Calculated properties

According to rev-vdW-DF2, TiOCl (space group Pmmn, orthorhombic) has a density of states within about 0.2 eV of the Fermi level of 0.526 states/eV per atom.
According to PBEsol, a neutral N interstitial in LiHg (space group R-3m) (32-atom cell) has a density of states within about 0.4 eV of the Fermi level of 0.298 states/eV per atom.
According to r²SCAN, WTi3Si2Ge2 (space group Pm, monoclinic) has a lattice constant a of 4.902 Å, a lattice constant b of 3.055 Å and a lattice constant c of 8.186 Å.
At the rev-vdW-DF2 level, WZrSeTe3 (space group P3m1) shows a lattice constant a of 3.655 Å and a lattice constant c of 13.73 Å.